Formula	System	Method	Remark	Result
amorphous In-Ga oxide (In:Ga = 1:2)	O atom (neighbours In at 2.11 Å (which has 5 O), Ga at 2.14 Å (5 O), In at 2.18 Å (6 O), In at 2.19 Å (5 O)), defect-free, quenched sample 5, 1 eV broadening, energy scale calibrated to ZnO's measured peak	r2SCAN with a full core hole	not checked against measurements; a learned potential made the glass	O K-edge absorption cross section at the 1st of 4 peaks 1.27 Mb; X-ray absorption cross-section σ at the 2nd of 4 O K-edge peaks 0.83 Mb; O K-edge XAS peak height (absolute cross section, 3rd of 4 peaks) 0.87 Mb; oxygen K-edge X-ray absorption cross section at peak 4 of 4 0.37 Mb
amorphous GaZnO_x (Ga/Zn = 2/1)	O atom (neighbours Ga at 1.82 Å (which has 4 O), Ga at 1.97 Å (5 O), Ga at 2.11 Å (5 O), Ga at 2.24 Å (5 O)), defect-free quenched configuration #5, spectral broadening 1 eV, measured ZnO peak used as the energy calibration standard	r2SCAN with half a core hole	not checked against measurements; a learned potential made the glass	O K-edge absorption cross section at the 1st of 2 peaks 0.91 Mb; X-ray absorption cross-section σ at the 2nd of 2 O K-edge peaks 1.34 Mb
amorphous InZnO_x (In/Zn = 1/2)	O atom (neighbours Zn at 1.97 Å (which has 4 O), In at 2.10 Å (6 O), In at 2.14 Å (5 O), In at 2.40 Å (6 O)), defect-free quenched configuration #1, spectral broadening 1 eV, measured ZnO peak used as the energy calibration standard	r2SCAN with a full core hole	not checked against measurements; a learned potential made the glass	O K-edge absorption cross section at the 1st of 3 peaks 0.97 Mb; X-ray absorption cross-section σ at the 2nd of 3 O K-edge peaks 0.87 Mb; O K-edge XAS peak height (absolute cross section, 3rd of 3 peaks) 0.41 Mb
amorphous oxide with a metal composition of In:Ga:Zn = 1:4:1	O atom (neighbours Ga at 1.92 Å (which has 4 O), Zn at 1.95 Å (4 O), Ga at 2.00 Å (5 O), Ga at 2.01 Å (4 O); 2.87 Å from the defect) at an O vacancy (charge 0; the missing O was bonded to 2 Ga; nearest metals Ga at 1.7 Å, Ga at 1.7 Å, Zn at 2.7 Å, Ga at 2.9 Å and Zn at 3.1 Å), 1 eV broadening, energies calibrated against the measured ZnO peak	r2SCAN with a full core hole	not checked against measurements; a learned potential made the glass	O K-edge absorption cross section at the 1st of 2 peaks 1.20 Mb; X-ray absorption cross-section σ at the 2nd of 2 O K-edge peaks 0.86 Mb
amorphous oxide with a metal composition of In:Ga:Zn = 1:3:6	O atom (neighbours Ga at 1.87 Å (which has 4 O), Zn at 1.99 Å (4 O), Zn at 2.02 Å (4 O), Zn at 2.26 Å (3 O); 3.45 Å from the defect) at an O vacancy (charge 0; the missing O was bonded to 4 Zn; nearest metals Zn at 1.6 Å, Zn at 1.8 Å, Zn at 1.8 Å, Zn at 2.9 Å and Zn at 3.1 Å), 1 eV broadening, energies calibrated against the measured ZnO peak	r2SCAN with half a core hole	not checked against measurements; a learned potential made the glass	O K-edge XANES peak cross-section (only peak) 1.50 Mb
a-InGaZnO4 (cooling rate 270 K/ps)	mean spectrum of 8 random O atoms, defect-free quenched configuration #6, spectral broadening 1 eV, measured ZnO peak used as the energy calibration standard	r2SCAN with a full core hole	not checked against measurements; a learned potential made the glass	O K-edge XANES peak cross-section (only peak) 1.05 Mb
am-Ga2O3	O atom (neighbours Ga at 1.79 Å (which has 4 O), Ga at 1.86 Å (5 O), Ga at 1.95 Å (5 O)), defect-free quenched configuration #8, spectral broadening 1 eV, measured ZnO peak used as the energy calibration standard	LAK with a full core hole on r2SCAN geometries	not checked against measurements; a learned potential made the glass	O K-edge absorption cross section at the 1st of 3 peaks 0.93 Mb; X-ray absorption cross-section σ at the 2nd of 3 O K-edge peaks 1.14 Mb; O K-edge XAS peak height (absolute cross section, 3rd of 3 peaks) 0.59 Mb
amorphous GaZnO_x (Ga/Zn = 1/1)	O atom (neighbours Ga at 1.86 Å (which has 4 O), Ga at 1.87 Å (4 O), Zn at 1.99 Å (4 O)), quench 8, defect-free, rearranged to lower energy, 1 eV broadening, energies calibrated to expt. ZnO peak	r2SCAN with a full core hole	not checked against measurements; a learned potential made the glass	O K-edge absorption cross section at the 1st of 4 peaks 1.00 Mb; X-ray absorption cross-section σ at the 2nd of 4 O K-edge peaks 1.00 Mb; O K-edge XAS peak height (absolute cross section, 3rd of 4 peaks) 0.99 Mb; oxygen K-edge X-ray absorption cross section at peak 4 of 4 0.48 Mb
amorphous In-Zn oxide (In:Zn = 1:3)	O atom (neighbours Zn at 1.92 Å (which has 4 O), Zn at 1.95 Å (3 O), Zn at 1.98 Å (4 O), Zn at 2.05 Å (4 O); 2.71 Å from the defect) at an O vacancy (charge 0; the missing O was bonded to 1 In and 3 Zn; nearest metals Zn at 1.5 Å, Zn at 1.5 Å, In at 2.1 Å, Zn at 2.5 Å and Zn at 3.0 Å), 1 eV broadening, energy scale calibrated to ZnO's measured peak	r2SCAN with half a core hole	not checked against measurements; a learned potential made the glass; it may ionize in a larger cell	O K-edge absorption cross section at the 1st of 2 peaks 1.14 Mb; X-ray absorption cross-section σ at the 2nd of 2 O K-edge peaks 0.45 Mb
amorphous In-Ga-Zn oxide (In:Ga:Zn = 2:1:1)	mean spectrum of 8 random O atoms, defect-free, quenched sample 5, 1 eV broadening, energy scale calibrated to ZnO's measured peak	LAK with a full core hole on r2SCAN geometries	not checked against measurements; a learned potential made the glass	O K-edge XANES peak cross-section (only peak) 0.97 Mb
amorphous oxide with a metal composition of In:Ga:Zn = 5:1:6	O atom (neighbours Zn at 2.00 Å (which has 4 O), In at 2.09 Å (4 O), Zn at 2.11 Å (4 O), In at 2.30 Å (6 O); 2.69 Å from the defect) at an O vacancy (charge +2; the missing O was bonded to 2 In and 2 Zn; nearest metals Zn at 2.1 Å, In at 2.2 Å, In at 2.3 Å, Zn at 2.4 Å and Zn at 3.2 Å), 1 eV broadening, energies calibrated against the measured ZnO peak	r2SCAN with a full core hole	not checked against measurements; a learned potential made the glass	O K-edge XANES peak cross-section (only peak) 1.21 Mb
amorphous In-Ga-Zn oxide (In:Ga:Zn = 3:2:1)	O atom (neighbours In at 2.04 Å (which has 6 O), In at 2.07 Å (5 O), In at 2.12 Å (6 O); 2.58 Å from the defect) at an O vacancy (charge 0; the missing O was bonded to 3 In and 1 Ga; nearest metals Ga at 1.6 Å, In at 2.0 Å, In at 2.6 Å, In at 2.6 Å and In at 3.6 Å), 1 eV broadening, energy scale calibrated to ZnO's measured peak	r2SCAN with half a core hole	not checked against measurements; a learned potential made the glass	O K-edge absorption cross section at the 1st of 3 peaks 1.13 Mb; X-ray absorption cross-section σ at the 2nd of 3 O K-edge peaks 0.58 Mb; O K-edge XAS peak height (absolute cross section, 3rd of 3 peaks) 1.07 Mb